Simulation summary

When an O atom (bonded to 2 In and 1 Zn; 3.76 Å from the defect) at an O vacancy (charge +2; the missing O was bonded to 1 In, 1 Ga and 1 Zn; nearest metals Zn at 1.7 Å, In at 2.3 Å, Ga at 2.3 Å, Ga at 3.3 Å and Zn at 3.5 Å) in amorphous InGaZnO4 of low density (4.75 g/cm³) is calculated with HSE06 on r2SCAN geometries (remark: such values missed their lab check; a learned potential made the glass), the ¹⁷O quadrupole coupling C_Q (eQV_zz/h) is 5.91 MHz.
We ran HSE06 on r2SCAN geometries on an O atom (bonded to 3 In and 1 Zn; 2.59 Å from the defect) at an O vacancy holding two H (charge +2; as one H on metal and a hydroxyl; the missing O was bonded to 2 In and 2 Zn; nearest metals In at 2.2 Å, In at 2.6 Å, Zn at 2.7 Å, Zn at 3.0 Å and In at 3.8 Å) in amorphous In-Ga-Zn-O (In:Ga:Zn = 2:1:2) (remark: such values missed their lab check; a learned potential made the glass; the structure isn't a minimum in HSE06) and found that its ¹⁷O quadrupole coupling C_Q (eQV_zz/h) is 1.49 MHz.
We ran r2SCAN on an O atom (bonded to 1 In, 1 Ga and 1 Zn; 3.25 Å from the defect) at interstitial H (charge +1; as a hydroxyl; nearest metals Ga at 2.5 Å, Zn at 2.6 Å, Zn at 2.6 Å, Zn at 2.7 Å and Zn at 2.7 Å) in amorphous In-Ga-Zn-O (In:Ga:Zn = 1:3:2) (remark: such values missed their lab check; a learned potential made the glass) and found that its ¹⁷O quadrupole coupling C_Q (eQV_zz/h) is 5.40 MHz and its electric field gradient asymmetry parameter is 0.33.
When an O atom (bonded to 2 Ga and 2 Zn at 1.87 to 2.26 Å) in amorphous oxide of Ga and Zn in the atomic ratio 1:1 (defect-free, quenched sample 2) is calculated with HSE06 on r2SCAN geometries (remark: such values missed their lab check; a learned potential made the glass), the ¹⁷O quadrupole coupling C_Q (eQV_zz/h) is -4.12 MHz.
We ran HSE06 on r2SCAN geometries on an O atom (bonded to 2 In and 1 Ga; 3.75 Å from the defect) at interstitial H (charge +1; as a hydroxyl; nearest metals In at 2.6 Å, Zn at 2.6 Å, In at 2.7 Å, In at 2.8 Å and Ga at 3.2 Å) in amorphous In-Ga-Zn-O (In:Ga:Zn = 4:1:1) (remark: such values missed their lab check; a learned potential made the glass) and found that its ¹⁷O quadrupole coupling C_Q (eQV_zz/h) is 6.22 MHz.
When an O atom (bonded to 4 In at 2.10 to 2.58 Å) in amorphous In-Ga-Zn-O (In:Ga:Zn = 10:1:1) (defect-free, quenched sample 2) is calculated with LAK on r2SCAN geometries (remark: such values missed their lab check; a learned potential made the glass), the ¹⁷O quadrupole coupling C_Q (eQV_zz/h) is -2.77 MHz.
When an O atom (bonded to 2 In and 1 Ga; 3.08 Å from the defect) at interstitial H (charge -1; as H on metal; nearest metals In at 1.9 Å, In at 2.0 Å, Ga at 3.2 Å, Ga at 3.3 Å and In at 3.3 Å) in amorphous In-Ga-Zn-O (In:Ga:Zn = 2:1:1) is calculated with HSE06 on r2SCAN geometries (remark: such values missed their lab check; a learned potential made the glass; usually not the lowest form at this charge), the ¹⁷O quadrupole coupling C_Q (eQV_zz/h) is 6.09 MHz.
When an O atom (bonded to 2 In and 1 Ga; 3.83 Å from the defect) at interstitial H (charge -1; as H on metal; nearest metals Ga at 1.8 Å, In at 1.9 Å, In at 2.7 Å, Ga at 2.9 Å and Ga at 3.4 Å) in amorphous oxide of In and Ga in the atomic ratio 1:2 is calculated with r2SCAN (remark: such values missed their lab check; a learned potential made the glass; usually not the lowest form at this charge), the ¹⁷O quadrupole coupling C_Q (eQV_zz/h) is 5.86 MHz and the electric field gradient asymmetry parameter is 0.32.
We ran r2SCAN on an O atom (bonded to 4 In at 2.18 to 2.33 Å) (the lower in coupling of 2 such) in amorphous-phase In2O3 (defect-free, quenched sample 1) (remark: such values missed their lab check; a learned potential made the glass; the sign means little, as η is near 1) and found that its ¹⁷O quadrupole coupling C_Q (eQV_zz/h) is -2.64 MHz and its electric field gradient asymmetry parameter is 0.96.
When an O atom (bonded to 2 In and 2 Zn; to 1 In and 2 Zn without the defect; 3.79 Å from the defect) at an O vacancy holding one H (charge +1; as H on metal; the missing O was bonded to 2 In and 2 Zn; nearest metals Zn at 2.0 Å, In at 2.3 Å, Zn at 2.4 Å, In at 2.5 Å and Zn at 2.9 Å) in amorphous In-Ga-Zn-O (In:Ga:Zn = 5:1:6) is calculated with r2SCAN (remark: such values missed their lab check; a learned potential made the glass), the ¹⁷O quadrupole coupling C_Q (eQV_zz/h) is 3.13 MHz and the electric field gradient asymmetry parameter is 0.72.
When an O atom (bonded to 1 In, 1 Ga and 1 Zn at 1.82 to 2.16 Å) in amorphous In-Ga-Zn-O (In:Ga:Zn = 5:1:3) (defect-free, quenched sample 1) is calculated with r2SCAN with semicore states (remark: such values missed their lab check; a learned potential made the glass), the ¹⁷O quadrupole coupling C_Q (eQV_zz/h) is 5.48 MHz.
We ran LAK on r2SCAN geometries on an O atom (neighbours Ga at 1.88 Å (which has 5 O), Ga at 2.06 Å (5 O), Zn at 2.16 Å (5 O), In at 2.16 Å (5 O); 3.84 Å from the defect) at interstitial H (charge -1; as H on metal; nearest metals In at 1.8 Å, In at 2.2 Å, Ga at 2.9 Å, In at 3.0 Å and Zn at 3.7 Å) in amorphous In-Ga-Zn oxide (In:Ga:Zn = 3:1:1) (remark: such values missed their lab check; a learned potential made the glass; usually not the lowest form at this charge; includes a lasting rearrangement of the glass) and found that its ¹⁷O quadrupole coupling C_Q (eQV_zz/h) is 2.57 MHz and its electric field gradient asymmetry parameter is 0.78.
We ran HSE06 on r2SCAN geometries on an O atom (bonded to 1 In and 2 Ga; 3.85 Å from the defect) at interstitial H (charge -1; as a hydroxyl; nearest metals Ga at 2.3 Å, In at 2.4 Å, Ga at 2.6 Å, Zn at 2.6 Å and In at 2.6 Å) in amorphous In-Ga-Zn-O (In:Ga:Zn = 1:2:1) (remark: such values missed their lab check; a learned potential made the glass; metals trap two of the electrons, and in HSE06 such forms are almost never as stable as charge +1; includes a lasting rearrangement of the glass; the sign means little, as η is near 1) and found that its ¹⁷O quadrupole coupling C_Q (eQV_zz/h) is -5.28 MHz.
We ran r2SCAN with semicore states on an O atom (bonded to 3 In and 1 Zn at 1.99 to 2.27 Å) in amorphous oxide of In and Zn in the atomic ratio 5:1 (defect-free, quenched sample 2) (remark: such values missed their lab check; a learned potential made the glass) and found that its ¹⁷O quadrupole coupling C_Q (eQV_zz/h) is 2.19 MHz.
When an O atom (bonded to 3 In and 1 Zn; 3.02 Å from the defect) at an O vacancy holding one H (charge +1; as H on metal; the missing O was bonded to 3 In and 1 Zn; nearest metals Zn at 1.8 Å, In at 2.1 Å, In at 2.3 Å, In at 2.6 Å and In at 3.4 Å) in amorphous In-Zn oxide (In:Zn = 2:1) is calculated with HSE06 on r2SCAN geometries (remark: such values missed their lab check; a learned potential made the glass), the ¹⁷O quadrupole coupling C_Q (eQV_zz/h) is 3.45 MHz.
We ran r2SCAN on an O atom (bonded to 1 In and 3 Zn; to 1 In and 2 Zn without the defect; 3.38 Å from the defect) at an O vacancy (charge 0; the missing O was bonded to 1 In and 3 Zn; nearest metals Zn at 1.8 Å, Zn at 1.8 Å, Zn at 1.8 Å, In at 2.2 Å and Zn at 3.1 Å) in amorphous oxide of In and Zn in the atomic ratio 1:3 (remark: such values missed their lab check; a learned potential made the glass; includes a lasting rearrangement of the glass) and found that its ¹⁷O quadrupole coupling C_Q (eQV_zz/h) is 1.73 MHz and its electric field gradient asymmetry parameter is 0.31.
We ran LAK on r2SCAN geometries on an O atom (bonded to 1 In, 1 Ga and 1 Zn; 2.00 Å from the defect) at interstitial H (charge -1; as a hydroxyl; nearest metals Zn at 2.5 Å, Ga at 2.9 Å, In at 2.9 Å, Ga at 2.9 Å and In at 3.0 Å) in amorphous In-Ga-Zn oxide (In:Ga:Zn = 3:1:2) (remark: such values missed their lab check; a learned potential made the glass; it may ionize in a larger cell; metals trap two of the electrons, and in HSE06 such forms are almost never as stable as charge +1) and found that its ¹⁷O quadrupole coupling C_Q (eQV_zz/h) is -4.09 MHz.
When an O atom (bonded to 2 Ga and 1 Zn at 1.79 to 1.94 Å) in amorphous In-Ga-Zn-O (In:Ga:Zn = 1:1:2) (defect-free, quenched sample 1) is calculated with r2SCAN with semicore states (remark: such values missed their lab check; a learned potential made the glass), the ¹⁷O quadrupole coupling C_Q (eQV_zz/h) is 4.41 MHz.
We ran LAK on r2SCAN geometries on an O atom (bonded to 3 In and 1 Ga; 3.50 Å from the defect) at an O vacancy (charge 0; the missing O was bonded to 2 In and 1 Ga; nearest metals In at 1.6 Å, In at 1.8 Å, Ga at 2.2 Å, Ga at 3.6 Å and Ga at 3.7 Å) in amorphous In-Ga oxide (In:Ga = 1:1) (remark: such values missed their lab check; a learned potential made the glass) and found that its ¹⁷O quadrupole coupling C_Q (eQV_zz/h) is -2.19 MHz.
When an O atom (bonded to 1 In, 1 Ga and 2 Zn; 3.67 Å from the defect) at an O vacancy (charge +2; the missing O was bonded to 1 Ga and 3 Zn; nearest metals Zn at 2.2 Å, Zn at 2.4 Å, Ga at 2.4 Å, Zn at 2.6 Å and Ga at 3.1 Å) in amorphous In-Ga-Zn-O (In:Ga:Zn = 1:1:4) is calculated with HSE06 on r2SCAN geometries (remark: such values missed their lab check; a learned potential made the glass), the ¹⁷O quadrupole coupling C_Q (eQV_zz/h) is -4.36 MHz.
We ran r2SCAN on an O atom (bonded to 3 Ga and 1 Zn; 3.27 Å from the defect) at interstitial H (charge -1; as H on metal; nearest metals Ga at 1.6 Å, Ga at 2.4 Å, Ga at 2.9 Å, Ga at 3.0 Å and Zn at 3.1 Å) in amorphous Ga-Zn oxide (Ga:Zn = 5:1) (remark: such values missed their lab check; a learned potential made the glass; usually not the lowest form at this charge) and found that its ¹⁷O quadrupole coupling C_Q (eQV_zz/h) is 1.49 MHz and its electric field gradient asymmetry parameter is 0.86.
We ran LAK on r2SCAN geometries on an O atom (bonded to 3 Ga; 3.59 Å from the defect) at interstitial H (charge -1; as H on metal; nearest metals Ga at 1.6 Å, In at 2.5 Å, Ga at 3.0 Å, Ga at 3.2 Å and Ga at 3.5 Å) in amorphous oxide of In and Ga in the atomic ratio 1:5 (remark: such values missed their lab check; a learned potential made the glass; usually not the lowest form at this charge) and found that its ¹⁷O quadrupole coupling C_Q (eQV_zz/h) is 4.63 MHz.
When an O atom (bonded to 2 In and 2 Zn; 3.60 Å from the defect) at interstitial H (charge +1; as a hydroxyl; nearest metals In at 2.5 Å, In at 2.7 Å, In at 2.7 Å, Zn at 2.8 Å and Zn at 2.9 Å) in amorphous oxide of In and Zn in the atomic ratio 1:1 is calculated with HSE06 on r2SCAN geometries (remark: such values missed their lab check; a learned potential made the glass; includes a lasting rearrangement of the glass), the ¹⁷O quadrupole coupling C_Q (eQV_zz/h) is 3.19 MHz.
When an O atom (bonded to 3 Ga; 2.87 Å from the defect) at an O vacancy holding one H (charge +1; as H on metal; the missing O was bonded to 3 Ga; nearest metals Ga at 1.8 Å, Ga at 1.9 Å, Ga at 2.4 Å, Ga at 3.3 Å and Ga at 3.6 Å) in amorphous-phase Ga2O3 is calculated with HSE06 on r2SCAN geometries (remark: such values missed their lab check; a learned potential made the glass), the ¹⁷O quadrupole coupling C_Q (eQV_zz/h) is 5.31 MHz.